compound	case	theory	remark	result
α-cristobalite SiO2(101) with 4.9 single silanols per nm²	etch step (*O)3SiBr + HF(g) → (*O)3SiF + HBr(g) (HF replacing Br), 1.63 nm² cell	rev-vdW-DF2//r2SCAN+rVV10	not checked against measurements	pre-reaction adsorption energy (negative = favorable) -0.57 eV
germanium (100)-(2×1) surface, dimer dangling bonds each saturated by one H	reaction Ge-H* + Si2Cl6 → Ge-Si(SiCl3)Cl2* + HCl (ligand exchange on a hydrogen-ended surface; SiCl3 = trichlorosilyl), surface supercell of 1.28 nm²	rev-vdW-DF2//r2SCAN+rVV10	not checked against measurements	adsorption energy prior to reaction, negative for binding -0.43 eV; ΔE_rxn from the separated reactants to the separated products 0.14 eV; overall reaction energy at the best site found, separated reactants to separated products 0.06 eV; energy change from separated reactants to products still adsorbed on the surface 0.09 eV; E_des of the gaseous product 0.05 eV
bare β-Si3N4(10-10) slab	etch step HF(g) → F (on 1 Si) + H (on 1 N), with the surface's N-Si parted (HF splitting its H-F bond, starting over Si and N), in-plane cell area of 1.32 nm²	rev-vdW-DF2//r2SCAN+rVV10	not checked against measurements	pre-reaction adsorption energy (negative = favorable) -0.60 eV; product energy minus the sum of the isolated reactant energies -2.49 eV
otherwise H-covered Si(110)	reaction AsH3(g) → AsH2* + H* (dissociative adsorption) at two top atoms that face each other across a trough (bare Si and bare Si), 1.25 nm² cell	HSE06-D3(BJ)//r2SCAN+rVV10	not checked against measurements	adsorption energy prior to reaction, negative for binding -0.37 eV; reaction energy with the separated reactants as the zero of energy, to the product -2.81 eV